{"compound": "aqueous cleavage of the Ge-O bond of Ge(GeH3)(OH)2-OGeH3 (a cluster model of germanium's native oxide) by F⁻", "system": "3 further explicit waters, etchant at 1 mol/L, associative path", "method": "ωB97M-V/C-PCM//B3LYP-D4", "remark": "this method missed its lab check", "Gibbs energy of the reactant complex relative to the separated reactants (25 °C) [kJ/mol]": 16.0, "Gibbs energy of the first transition state relative to the separated reactants (Ge-F forms, 25 °C) [kJ/mol]": 29.3, "Gibbs energy of the intermediate relative to the separated reactants (adduct, 25 °C) [kJ/mol]": 16.7, "Gibbs energy of the second transition state relative to the separated reactants (Ge-O breaks, 25 °C) [kJ/mol]": 59.8, "Gibbs energy of the product complex relative to the separated reactants (25 °C) [kJ/mol]": 27.3}
{"compound": "Sn-O bond breaking by H₃PO₄(aq) in SnO₂ modeled as a Sn(OH)₃-OSn(OH)₃ cluster", "system": "4 further explicit waters, etchant at 1 mol/L, a path on which the metal first binds the new group", "method": "r2SCAN-D4/SMD//B3LYP-D4", "remark": "this method missed its lab check; includes the metal's uptake of water; the metal may hold too few waters; forms with a further bridge, which can be much lower, were left out", "Gibbs energy of the reactant complex relative to the separated reactants (25 °C) [kJ/mol]": -123.0, "Gibbs energy of the first transition state relative to the separated reactants (Sn-O forms, 25 °C) [kJ/mol]": -94.8, "Gibbs energy of the intermediate relative to the separated reactants (with the bond whole and a new group other than water on the metal, 25 °C) [kJ/mol]": -137.3, "Gibbs energy of the product complex relative to the separated reactants (25 °C) [kJ/mol]": -110.9}
{"compound": "wet-etch reaction in which aqueous OH⁻ breaks the Si-Si bond of silicon modeled as a SiH₂(SiH₃)-SiH₃ cluster", "system": "1 further explicit water, etchant at 1 mol/L, associative path", "method": "LC-ωPBE-D3(BJ)/SMD//B3LYP-D4", "remark": "this method missed its lab check; with so few waters the separated reactants lie too high, so the etchant seems too reactive", "Gibbs energy of the reactant complex relative to the separated reactants (25 °C) [kJ/mol]": 26.9, "Gibbs energy of the first intermediate relative to the separated reactants (adduct, 25 °C) [kJ/mol]": 17.7, "Gibbs energy of the second transition state relative to the separated reactants (Si-Si breaks, 25 °C) [kJ/mol]": 27.3, "Gibbs energy of the second intermediate relative to the separated reactants (with the bond broken and a new group on the center, 25 °C) [kJ/mol]": 23.6, "Gibbs energy of the third transition state relative to the separated reactants (H transfer, 25 °C) [kJ/mol]": 21.0, "Gibbs energy of the product complex relative to the separated reactants (25 °C) [kJ/mol]": -65.6}
{"compound": "F⁻-induced Ge-Ge bond breaking in Ge(GeH₃)(OH)₂-GeH₃ (a germanium cluster model) in water", "system": "4 further explicit waters, etchant at 1 mol/L, associative path", "method": "ωB97M-V/C-PCM//B3LYP-D4", "remark": "this method missed its lab check", "Gibbs energy of the reactant complex relative to the separated reactants (25 °C) [kJ/mol]": 16.5, "Gibbs energy of the first transition state relative to the separated reactants (Ge-F forms, 25 °C) [kJ/mol]": 35.4, "Gibbs energy of the first intermediate relative to the separated reactants (adduct, 25 °C) [kJ/mol]": 22.6, "Gibbs energy of the second transition state relative to the separated reactants (Ge-Ge breaks, 25 °C) [kJ/mol]": 87.4, "Gibbs energy of the second intermediate relative to the separated reactants (with the bond broken and a new group on the center, 25 °C) [kJ/mol]": 83.9, "Gibbs energy of the third transition state relative to the separated reactants (H transfer, 25 °C) [kJ/mol]": 95.1}
{"compound": "H₃O⁺-promoted hydrolysis of the Si–N bond of the Si3N4 model cluster Si(OH)₃-NHSiH₃ in water", "system": "no further explicit waters, etchant at 1 mol/L, associative path", "method": "LC-ωPBE-D3(BJ)/SMD//B3LYP-D4", "remark": "this method missed its lab check; with so few waters the separated reactants lie too high, so the etchant seems too reactive", "Gibbs energy of the reactant complex relative to the separated reactants (25 °C) [kJ/mol]": -34.9, "Gibbs energy of the intermediate relative to the separated reactants (adduct, 25 °C) [kJ/mol]": -29.2, "Gibbs energy of the second transition state relative to the separated reactants (Si-N breaks, 25 °C) [kJ/mol]": 24.2, "Gibbs energy of the product complex relative to the separated reactants (25 °C) [kJ/mol]": -91.3}
{"compound": "aqueous Si-Si bond oxidation reaction SiH₂(SiH₃)-SiH₃ + H₂O₂ (cluster model of silicon)", "system": "no further explicit waters, etchant at 1 mol/L, one-step oxidation", "method": "ωB97M-V/C-PCM//B3LYP-D4", "remark": "this method missed its lab check", "Gibbs energy of the reactant complex relative to the separated reactants (25 °C) [kJ/mol]": 30.9, "Gibbs energy of the transition state relative to the separated reactants (2 Si-O bonds form, Si-Si breaks and O-O breaks, 25 °C) [kJ/mol]": 169.2, "Gibbs energy of the product complex relative to the separated reactants (25 °C) [kJ/mol]": -477.6}
{"compound": "the aqueous cleavage of the Zr-O bond of Zr(OH)3-OZr(OH)3 (a cluster model of ZrO2) by H3PO4", "system": "4 further explicit waters, etchant at 1 mol/L, a path on which the metal first binds the new group", "method": "ωB97M-V/SMD//B3LYP-D4", "remark": "this method missed its lab check; includes the metal's uptake of water; the metal may hold too few waters; forms with a further bridge, which can be much lower, were left out", "Gibbs energy of the reactant complex relative to the separated reactants (25 °C) [kJ/mol]": -123.5, "Gibbs energy of the first transition state relative to the separated reactants (Zr-O forms, 25 °C) [kJ/mol]": -92.3, "Gibbs energy of the first intermediate relative to the separated reactants (with the bond whole and a new group other than water on the metal, 25 °C) [kJ/mol]": -134.9, "Gibbs energy of the second intermediate relative to the separated reactants (with the bond whole and a new group other than water on the metal, 25 °C) [kJ/mol]": -102.6, "Gibbs energy of the third transition state relative to the separated reactants (Zr-O breaks, 25 °C) [kJ/mol]": -80.6, "Gibbs energy of the product complex relative to the separated reactants (25 °C) [kJ/mol]": -114.6}
{"compound": "aqueous cleavage of the Ga-O bond of Ga(OH)2(H2O)-OIn(OH)2(H2O) (a cluster model of an oxide of In, Ga, Zn or Sn, such as IGZO or ITO) by HF with H3O⁺", "system": "3 further explicit waters, etchant at 1 mol/L, its parts already together, a path on which the metal first binds the new group", "method": "LC-ωPBE-D3(BJ)/SMD//B3LYP-D4", "remark": "this method missed its lab check; includes the metal's uptake of water; the metal may hold too few waters; forms with a further bridge, which can be much lower, were left out", "Gibbs energy of the reactant complex relative to the separated reactants (25 °C) [kJ/mol]": -112.0, "Gibbs energy of the first transition state relative to the separated reactants (Ga-F forms, 25 °C) [kJ/mol]": -82.4, "Gibbs energy of the intermediate relative to the separated reactants (with the bond whole and a new group other than water on the metal, 25 °C) [kJ/mol]": -110.9, "Gibbs energy of the second transition state relative to the separated reactants (Ga-O breaks, 25 °C) [kJ/mol]": -79.5, "Gibbs energy of the product complex relative to the separated reactants (25 °C) [kJ/mol]": -102.3}
{"compound": "cleavage by aqueous H₃PO₄ of the P–O bond in the PSG cluster model PO(OH)₂-OPO(OH)₂", "system": "3 further explicit waters, etchant at 1 mol/L, associative path", "method": "r2SCAN-D4/SMD//B3LYP-D4", "remark": "this method missed its lab check", "Gibbs energy of the reactant complex relative to the separated reactants (25 °C) [kJ/mol]": -42.1, "Gibbs energy of the first transition state relative to the separated reactants (P-O forms and H transfer, 25 °C) [kJ/mol]": 67.8, "Gibbs energy of the intermediate relative to the separated reactants (adduct, 25 °C) [kJ/mol]": 63.5, "Gibbs energy of the second transition state relative to the separated reactants (P-O breaks and H transfer, 25 °C) [kJ/mol]": 57.6, "Gibbs energy of the product complex relative to the separated reactants (25 °C) [kJ/mol]": -35.4}
{"compound": "the aqueous cleavage of the Nb-N bond of NbO(OH)2-NHNbO(OH)2 (a cluster model of the oxidised surface of a nitride of Nb) by HF with H3O⁺", "system": "3 further explicit waters, etchant at 1 mol/L, its parts already together, a path on which the metal first binds the new group", "method": "r2SCAN-D4/SMD//B3LYP-D4", "remark": "this method missed its lab check; includes the metal's uptake of water; the metal may hold too few waters; forms with a further bridge, which can be much lower, were left out", "Gibbs energy of the reactant complex relative to the separated reactants (25 °C) [kJ/mol]": -75.6, "Gibbs energy of the first transition state relative to the separated reactants (Nb-F forms and H transfer, 25 °C) [kJ/mol]": -66.7, "Gibbs energy of the second transition state relative to the separated reactants (Nb-N breaks, 25 °C) [kJ/mol]": -89.6}
{"compound": "the aqueous cleavage of the Sc-O bond of Sc(OH)F(H2O)-OSc(OH)2(H2O) (a cluster model of Sc2O3) by water", "system": "3 further explicit waters, in pure water, hydrolysis", "method": "LC-ωPBE-D3(BJ)/SMD//B3LYP-D4", "remark": "this method missed its lab check; includes the metal's uptake of water; the metal may hold too few waters; forms with a further bridge, which can be much lower, were left out", "Gibbs energy of the reactant complex relative to the separated reactants (25 °C) [kJ/mol]": -71.8, "Gibbs energy of the transition state relative to the separated reactants (Sc-O breaks, 25 °C) [kJ/mol]": -33.0, "Gibbs energy of the product complex relative to the separated reactants (25 °C) [kJ/mol]": -46.8}
{"compound": "aqueous In-O scission with H₂O₂ as the etching species (no O-O cleavage, InF₂(H₂O)-OIn(OH)₂(H₂O) cluster for In₂O₃)", "system": "3 further explicit waters, etchant at 1 mol/L, a path on which the metal first binds the new group", "method": "ωB97M-V/C-PCM//B3LYP-D4", "remark": "this method missed its lab check; includes the metal's uptake of water; the metal may hold too few waters; forms with a further bridge, which can be much lower, were left out", "Gibbs energy of the reactant complex relative to the separated reactants (25 °C) [kJ/mol]": -92.5, "Gibbs energy of the first transition state relative to the separated reactants (In-O forms, 25 °C) [kJ/mol]": -72.1, "Gibbs energy of the first intermediate relative to the separated reactants (with the bond whole and a new group other than water on the metal, 25 °C) [kJ/mol]": -91.7, "Gibbs energy of the second intermediate relative to the separated reactants (with the bond whole and a new group other than water on the metal, 25 °C) [kJ/mol]": -91.8, "Gibbs energy of the product complex relative to the separated reactants (25 °C) [kJ/mol]": -70.4}
{"compound": "Ge-Ge bond scission of the Ge model cluster Ge(GeH₃)₃-GeH₃ by F⁻ in the presence of NH₄⁺ in water", "system": "3 further explicit waters, etchant at 1 mol/L, its parts already together, direct path with no adduct", "method": "LC-ωPBE-D3(BJ)/SMD//B3LYP-D4", "remark": "this method missed its lab check", "Gibbs energy of the reactant complex relative to the separated reactants (25 °C) [kJ/mol]": 23.8, "Gibbs energy of the intermediate relative to the separated reactants (with the bond broken and a new group on the center, 25 °C) [kJ/mol]": 163.8, "Gibbs energy of the second transition state relative to the separated reactants (H transfer, 25 °C) [kJ/mol]": 182.4, "Gibbs energy of the product complex relative to the separated reactants (25 °C) [kJ/mol]": 77.5}
{"compound": "the aqueous oxidation of the Si-Si bond of SiH(SiH3)(OH)-SiH3 (a cluster model of silicon) by H2O2 with NH3", "system": "3 further explicit waters, etchant at 1 mol/L, its parts already together, multistep oxidation", "method": "PBE0-D3(BJ)/SMD//B3LYP-D4", "remark": "this method missed its lab check", "Gibbs energy of the reactant complex relative to the separated reactants (25 °C) [kJ/mol]": 12.5, "Gibbs energy of the first transition state relative to the separated reactants (Si-O forms and H transfer, 25 °C) [kJ/mol]": 39.7, "Gibbs energy of the intermediate relative to the separated reactants (adduct, 25 °C) [kJ/mol]": 30.9, "Gibbs energy of the second transition state relative to the separated reactants (Si-O forms, Si-Si breaks, O-O breaks and H transfer, 25 °C) [kJ/mol]": 42.9, "Gibbs energy of the product complex relative to the separated reactants (25 °C) [kJ/mol]": -486.3}
{"compound": "hydrolytic Si-O bond cleavage in SiH(SiH₃)₂-OH, representing silicon, by water in water", "system": "3 further explicit waters, in pure water, associative path", "method": "PBE0-D3(BJ)/SMD//B3LYP-D4", "remark": "this method missed its lab check", "Gibbs energy of the reactant complex relative to the separated reactants (25 °C) [kJ/mol]": 8.4, "Gibbs energy of the first intermediate relative to the separated reactants (adduct, 25 °C) [kJ/mol]": 89.3, "Gibbs energy of the second intermediate relative to the separated reactants (adduct, 25 °C) [kJ/mol]": 83.4, "Gibbs energy of the third transition state relative to the separated reactants (Si-O breaks, 25 °C) [kJ/mol]": 86.1, "Gibbs energy of the product complex relative to the separated reactants (25 °C) [kJ/mol]": 8.7}
{"compound": "the aqueous cleavage of the Si-N bond of SiF3-NHBH2 (a cluster model of SiBN) by HF", "system": "3 further explicit waters, etchant at 1 mol/L, associative path", "method": "ωB97M-V/C-PCM//B3LYP-D4", "remark": "this method missed its lab check", "Gibbs energy of the reactant complex relative to the separated reactants (25 °C) [kJ/mol]": 31.3, "Gibbs energy of the first transition state relative to the separated reactants (Si-F forms and 2 H transfers, 25 °C) [kJ/mol]": 39.4, "Gibbs energy of the first intermediate relative to the separated reactants (adduct, 25 °C) [kJ/mol]": 22.5, "Gibbs energy of the second transition state relative to the separated reactants (2 H transfers, 25 °C) [kJ/mol]": 54.9, "Gibbs energy of the second intermediate relative to the separated reactants (adduct, 25 °C) [kJ/mol]": 21.9, "Gibbs energy of the product complex relative to the separated reactants (25 °C) [kJ/mol]": -26.0}
{"compound": "Cd(OH)(H₂O)₂-SH + H₂O₂ reaction in water (Cd–S bond oxidation, cluster model of CdS)", "system": "3 further explicit waters, etchant at 1 mol/L, multistep oxidation", "method": "ωB97M-V/C-PCM//B3LYP-D4", "remark": "this method missed its lab check; includes the metal's uptake of water; the metal may hold too few waters", "Gibbs energy of the reactant complex relative to the separated reactants (25 °C) [kJ/mol]": -15.8, "Gibbs energy of the first transition state relative to the separated reactants (Cd-O forms and Cd-O breaks, 25 °C) [kJ/mol]": 3.3, "Gibbs energy of the intermediate relative to the separated reactants (with the bond whole and a new group other than water on the metal, 25 °C) [kJ/mol]": -16.8, "Gibbs energy of the product complex relative to the separated reactants (25 °C) [kJ/mol]": -160.4}
{"compound": "wet-etch step in which OH⁻ breaks the Si-O bond of Si(OH)₃-OH in water", "system": "6 further explicit waters, etchant at 1 mol/L, associative path", "method": "ωB97M-V/SMD//B3LYP-D4", "remark": "this method missed its lab check", "Gibbs energy of the reactant complex relative to the separated reactants (25 °C) [kJ/mol]": -18.4, "Gibbs energy of the first transition state relative to the separated reactants (Si-O forms and H transfer, 25 °C) [kJ/mol]": 31.8, "Gibbs energy of the intermediate relative to the separated reactants (adduct, 25 °C) [kJ/mol]": 2.7, "Gibbs energy of the second transition state relative to the separated reactants (Si-O breaks and H transfer, 25 °C) [kJ/mol]": 37.8, "Gibbs energy of the product complex relative to the separated reactants (25 °C) [kJ/mol]": -19.1}
{"compound": "Ga-N bond breaking by HF(aq) in GaN modeled as a GaCl₂(H₂O)-NHGa(OH)₂(H₂O) cluster", "system": "3 further explicit waters, etchant at 1 mol/L, a path on which the metal first binds the new group", "method": "PBE0-D3(BJ)/SMD//B3LYP-D4", "remark": "this method missed its lab check; includes the metal's uptake of water; the metal may hold too few waters; forms with a further bridge, which can be much lower, were left out", "Gibbs energy of the reactant complex relative to the separated reactants (25 °C) [kJ/mol]": -3.8, "Gibbs energy of the first transition state relative to the separated reactants (Ga-F forms, 25 °C) [kJ/mol]": 24.6, "Gibbs energy of the intermediate relative to the separated reactants (with the bond whole and a new group other than water on the metal, 25 °C) [kJ/mol]": -19.7, "Gibbs energy of the second transition state relative to the separated reactants (Ga-N breaks, 25 °C) [kJ/mol]": 44.5, "Gibbs energy of the product complex relative to the separated reactants (25 °C) [kJ/mol]": -38.2}
{"compound": "reaction of the OH⁻ anion with Zr(OH)₃–OZr(OH)₃ (model compound for ZrO₂) that cleaves the Zr–O linkage in water", "system": "6 further explicit waters, etchant at 1 mol/L, hydrolysis", "method": "ωB97M-V/C-PCM//B3LYP-D4", "remark": "this method missed its lab check; includes the metal's uptake of water; the metal may hold too few waters; forms with a further bridge, which can be much lower, were left out", "Gibbs energy of the reactant complex relative to the separated reactants (25 °C) [kJ/mol]": -186.8, "Gibbs energy of the transition state relative to the separated reactants (Zr-O breaks, 25 °C) [kJ/mol]": -134.2, "Gibbs energy of the product complex relative to the separated reactants (25 °C) [kJ/mol]": -163.0}
{"compound": "aqueous cleavage of the Ge-Ge bond of Ge(OH)2-Ge on an edge of a ten-atom cage cut from germanium and capped with H, as on a (100) face (a cluster model of germanium) by HF2⁻", "system": "3 further explicit waters, etchant at 1 mol/L, associative path", "method": "LC-ωPBE-D3(BJ)/SMD//B3LYP-D4", "remark": "this method missed its lab check", "Gibbs energy of the reactant complex relative to the separated reactants (25 °C) [kJ/mol]": 21.2, "Gibbs energy of the first transition state relative to the separated reactants (Ge-F forms and H transfer, 25 °C) [kJ/mol]": 50.2, "Gibbs energy of the first intermediate relative to the separated reactants (adduct, 25 °C) [kJ/mol]": 44.3, "Gibbs energy of the second transition state relative to the separated reactants (Ge-Ge breaks and H transfer, 25 °C) [kJ/mol]": 132.7, "Gibbs energy of the second intermediate relative to the separated reactants (with the bond broken and a new group on the center, 25 °C) [kJ/mol]": 124.9, "Gibbs energy of the third transition state relative to the separated reactants (2 H transfers, 25 °C) [kJ/mol]": 132.5}
{"compound": "OH⁻-mediated Ge–O cleavage of Ge(OH)₃-OSiH₃, a cluster model of oxidized SiGe, in aqueous solution", "system": "no further explicit waters, etchant at 1 mol/L, associative path", "method": "ωB97M-V/SMD//B3LYP-D4", "remark": "this method missed its lab check; with so few waters the separated reactants lie too high, so the etchant seems too reactive", "Gibbs energy of the reactant complex relative to the separated reactants (25 °C) [kJ/mol]": -52.7, "Gibbs energy of the first transition state relative to the separated reactants (Ge-O forms and H transfer, 25 °C) [kJ/mol]": -10.7, "Gibbs energy of the intermediate relative to the separated reactants (adduct, 25 °C) [kJ/mol]": -77.4, "Gibbs energy of the second transition state relative to the separated reactants (Ge-O breaks, 25 °C) [kJ/mol]": -39.0, "Gibbs energy of the product complex relative to the separated reactants (25 °C) [kJ/mol]": -49.1}
{"compound": "the aqueous cleavage of the Si-N bond of Si(NH2)F2-NHSiH3 (a cluster model of silicon nitride) by H3PO4 with H3O⁺", "system": "3 further explicit waters, etchant at 1 mol/L, its parts already together, associative path", "method": "ωB97M-V/SMD//B3LYP-D4", "remark": "this method missed its lab check", "Gibbs energy of the reactant complex relative to the separated reactants (25 °C) [kJ/mol]": 20.3, "Gibbs energy of the first intermediate relative to the separated reactants (adduct, 25 °C) [kJ/mol]": -32.9, "Gibbs energy of the second transition state relative to the separated reactants (H transfer, 25 °C) [kJ/mol]": -2.6, "Gibbs energy of the second intermediate relative to the separated reactants (adduct, 25 °C) [kJ/mol]": -39.8, "Gibbs energy of the third transition state relative to the separated reactants (Si-O forms, 25 °C) [kJ/mol]": -22.5, "Gibbs energy of the third intermediate relative to the separated reactants (adduct, 25 °C) [kJ/mol]": -76.1}
{"compound": "H₂PO₄⁻-mediated Si–O cleavage of Si(OH)₃-OGe(OH)₃, a cluster model of oxidized SiGe, in aqueous solution", "system": "3 further explicit waters, etchant at 1 mol/L, associative path", "method": "LC-ωPBE-D3(BJ)/SMD//B3LYP-D4", "remark": "this method missed its lab check", "Gibbs energy of the reactant complex relative to the separated reactants (25 °C) [kJ/mol]": -10.1, "Gibbs energy of the first transition state relative to the separated reactants (Si-O forms, 25 °C) [kJ/mol]": 26.5, "Gibbs energy of the intermediate relative to the separated reactants (adduct, 25 °C) [kJ/mol]": 18.6, "Gibbs energy of the second transition state relative to the separated reactants (Si-O breaks and 2 H transfers, 25 °C) [kJ/mol]": 50.0, "Gibbs energy of the product complex relative to the separated reactants (25 °C) [kJ/mol]": -1.8}
{"compound": "aqueous reaction in which the HO₂⁻ anion oxidizes the silicon–germanium bond of the SiGe model cluster Si(OH)₃-Ge(GeH₃)₃", "system": "3 further explicit waters, etchant at 1 mol/L, multistep oxidation", "method": "PBE0-D3(BJ)/SMD//B3LYP-D4", "remark": "this method missed its lab check; a structure keeps a stray imaginary mode", "Gibbs energy of the reactant complex relative to the separated reactants (25 °C) [kJ/mol]": -22.6}
{"compound": "Hf-O bond breaking by H₃PO₄(aq) in HfO₂ modeled as a Hf(OH)₃-OHf(OH)₃ cluster", "system": "2 further explicit waters, etchant at 1 mol/L, a path on which the metal first binds the new group", "method": "r2SCAN-D4/SMD//B3LYP-D4", "remark": "this method missed its lab check; includes the metal's uptake of water; the metal may hold too few waters; forms with a further bridge, which can be much lower, were left out", "Gibbs energy of the reactant complex relative to the separated reactants (25 °C) [kJ/mol]": -81.8, "Gibbs energy of the first transition state relative to the separated reactants (Hf-O forms, 25 °C) [kJ/mol]": -68.5, "Gibbs energy of the first intermediate relative to the separated reactants (with the bond whole and a new group other than water on the metal, 25 °C) [kJ/mol]": -80.7, "Gibbs energy of the second intermediate relative to the separated reactants (with the bond whole and a new group other than water on the metal, 25 °C) [kJ/mol]": -127.4, "Gibbs energy of the third transition state relative to the separated reactants (H transfer, 25 °C) [kJ/mol]": -115.4, "Gibbs energy of the third intermediate relative to the separated reactants (with the bond whole and a new group other than water on the metal, 25 °C) [kJ/mol]": -126.7}
{"compound": "splitting of Si(OH)F₂–CH₃ (a cluster mimicking low-k organosilica) at the Si–C bond by NH₂O⁻ under aqueous conditions", "system": "3 further explicit waters, etchant at 1 mol/L, associative path", "method": "ωB97M-V/SMD//B3LYP-D4", "remark": "this method missed its lab check", "Gibbs energy of the reactant complex relative to the separated reactants (25 °C) [kJ/mol]": -27.2, "Gibbs energy of the first transition state relative to the separated reactants (2 Si-O bonds form and H transfer, 25 °C) [kJ/mol]": 69.5, "Gibbs energy of the intermediate relative to the separated reactants (adduct, 25 °C) [kJ/mol]": 20.6, "Gibbs energy of the second transition state relative to the separated reactants (Si-C breaks and H transfer, 25 °C) [kJ/mol]": 87.1, "Gibbs energy of the product complex relative to the separated reactants (25 °C) [kJ/mol]": -127.4}
{"compound": "aqueous reaction in which the HO₂⁻ anion oxidizes the silicon–germanium bond of the SiGe model cluster SiH₂(GeH₃)-GeH₃", "system": "2 further explicit waters, etchant at 1 mol/L, multistep oxidation", "method": "PBE0-D3(BJ)/SMD//B3LYP-D4", "remark": "this method missed its lab check", "Gibbs energy of the reactant complex relative to the separated reactants (25 °C) [kJ/mol]": 30.7, "Gibbs energy of the first transition state relative to the separated reactants (Si-O forms, 25 °C) [kJ/mol]": 37.1, "Gibbs energy of the intermediate relative to the separated reactants (adduct, 25 °C) [kJ/mol]": 22.6, "Gibbs energy of the second transition state relative to the separated reactants (Ge-O forms, Si-Ge breaks, O-O breaks and H transfer, 25 °C) [kJ/mol]": 46.8, "Gibbs energy of the product complex relative to the separated reactants (25 °C) [kJ/mol]": -388.5}
{"compound": "the aqueous cleavage of the Zr-O bond of Zr(OH)F2-OZr(OH)3 (a cluster model of ZrO2) by HF2⁻", "system": "3 further explicit waters, etchant at 1 mol/L, a path on which the metal first binds the new group", "method": "LC-ωPBE-D3(BJ)/SMD//B3LYP-D4", "remark": "this method missed its lab check; includes the metal's uptake of water; the metal may hold too few waters; forms with a further bridge, which can be much lower, were left out", "Gibbs energy of the reactant complex relative to the separated reactants (25 °C) [kJ/mol]": -74.2, "Gibbs energy of the first transition state relative to the separated reactants (Zr-F forms and H transfer, 25 °C) [kJ/mol]": -61.0, "Gibbs energy of the first intermediate relative to the separated reactants (with the bond whole and a new group other than water on the metal, 25 °C) [kJ/mol]": -131.5, "Gibbs energy of the second transition state relative to the separated reactants (Zr-F forms, Zr-O breaks and H transfer, 25 °C) [kJ/mol]": -98.5, "Gibbs energy of the second intermediate relative to the separated reactants (with the bond whole and a new group other than water on the metal, 25 °C) [kJ/mol]": -160.1, "Gibbs energy of the third transition state relative to the separated reactants (Zr-O breaks, 25 °C) [kJ/mol]": -111.9}
{"compound": "H₂O₂-mediated oxidation of the SiGe model compound Si(GeH₃)(SiH₃)₂–H at the Si–H bond in water", "system": "3 further explicit waters, etchant at 1 mol/L, multistep oxidation", "method": "PBE0-D3(BJ)/SMD//B3LYP-D4", "remark": "this method missed its lab check", "Gibbs energy of the reactant complex relative to the separated reactants (25 °C) [kJ/mol]": 30.3, "Gibbs energy of the intermediate relative to the separated reactants (adduct, 25 °C) [kJ/mol]": 100.0, "Gibbs energy of the second transition state relative to the separated reactants (H-O forms, Si-H breaks and O-O breaks, 25 °C) [kJ/mol]": 131.7, "Gibbs energy of the product complex relative to the separated reactants (25 °C) [kJ/mol]": -378.6}
{"compound": "H₃O⁺-mediated Si–O bond hydrolysis in SiH₂(GeH₃)–OH (SiGe cluster model) in aqueous solution", "system": "3 further explicit waters, etchant at 1 mol/L, associative path", "method": "ωB97M-V/C-PCM//B3LYP-D4", "remark": "this method missed its lab check; probably too high, as the hydronium must stay beside the bond", "Gibbs energy of the reactant complex relative to the separated reactants (25 °C) [kJ/mol]": 39.8, "Gibbs energy of the intermediate relative to the separated reactants (adduct, 25 °C) [kJ/mol]": 45.4, "Gibbs energy of the product complex relative to the separated reactants (25 °C) [kJ/mol]": 36.8}
{"compound": "hydrolytic cleavage of the silicon–oxygen bond of the SiO₂ model compound SiF₃-OSi(OSiH₃)₃ facilitated by aqueous H₃PO₄", "system": "3 further explicit waters, etchant at 1 mol/L, associative path", "method": "ωB97M-V/C-PCM//B3LYP-D4", "remark": "this method missed its lab check", "Gibbs energy of the reactant complex relative to the separated reactants (25 °C) [kJ/mol]": 20.6, "Gibbs energy of the first intermediate relative to the separated reactants (adduct, 25 °C) [kJ/mol]": 11.7, "Gibbs energy of the second transition state relative to the separated reactants (H transfer, 25 °C) [kJ/mol]": 31.5, "Gibbs energy of the second intermediate relative to the separated reactants (adduct, 25 °C) [kJ/mol]": 14.8, "Gibbs energy of the fourth transition state relative to the separated reactants (Si-O breaks, 25 °C) [kJ/mol]": 39.7, "Gibbs energy of the product complex relative to the separated reactants (25 °C) [kJ/mol]": 37.8}